Computed values

SrYAuSeTe2 (space group Cmcm) by r2SCANh => calculated band gap 1.57 eV
NaAgSe (space group F4̄3m) by HSE06 hybrid DFT => calculated band gap 1.08 eV
YWN₃ (space group P2₁/m) by SCAN => calculated band gap 1.63 eV
LiZnSb (space group F4̄3m) by DFT (PBEsol) => calculated band gap 0.76 eV